With PBEsol ΔSCF on r2SCAN+rVV10 geometries, we obtain for a Cl atom (no bond to the surface; accepting 3 H bonds from O) of reacted SiCl4 (split into Cl3Si (on Hf and O) and Cl (with no bond to the surface)) on hydroxylated monoclinic HfO2(-111), with 2.3 terminal OH, 2.3 bridging OH and 2.3 H2O per nm² (coverage 0.76 per nm²) (remark: not checked against measurements; other products may be lower) a core-level Cl 2p3/2 binding-energy shift (relative to Cl bonded to Si in gaseous SiCl4) of -4.34 eV.